Formula & Space group & Method & Result \\
\hline
FeV5(PO4)6 & P1, triclinic & r2SCAN+U & average Bader volume per Fe atom 7.5 Å^3; average Bader volume per V atom 8.3 Å^3; average Bader volume per P atom 2.8 Å^3; average Bader volume per O atom 14.9 Å^3 \\
La5Si2Te2 & Cmce & r2SCAN+rVV10 & average Bader volume per La atom 25.4 Å^3; average Bader volume per Si atom 30.1 Å^3; average Bader volume per Te atom 40.8 Å^3 \\
CaMnAs2 & P4/nmm, tetragonal & r²SCAN & average Bader volume per Ca atom 14.0 Å^3; average Bader volume per Mn atom 13.4 Å^3; average Bader volume per As atom 28.4 Å^3 \\
Cu4BrCl5 & Pmmn, orthorhombic & r2SCAN+U & average Bader volume per Cu atom 12.9 Å^3; average Bader volume per Br atom 30.5 Å^3; average Bader volume per Cl atom 26.0 Å^3 \\